free-standing fluorite (Fm-3m) CeO$_2$(110) slab with 8 cation layers, ε$_∥$ = +2% (biaxial), no surface passivation; r²SCAN+rVV10 (remark: not checked against measurements); in-plane stress along the cell's 5.54 Å edge (of the equally strained bulk crystal, positive if tensile): 7.11 GPa; in-plane stress perpendicular to the cell's 5.54 Å edge (of the equally strained bulk crystal, positive if tensile): 4.18 GPa; in-plane shear stress magnitude along the cell's 5.54 Å edge (of the equally strained bulk crystal): 0.02 GPa; surface stress along the cell's 5.54 Å edge (positive if tensile): -1.09 N/m; surface stress perpendicular to the cell's 5.54 Å edge (positive if tensile): 3.44 N/m; magnitude of the shear surface stress along the cell's 5.54 Å edge: 0.01 N/m